We ran DFT (PBEsol) on trigonal InGa2AsSb2 [No. 156] and found that its heat of formation is -0.10 eV per atom.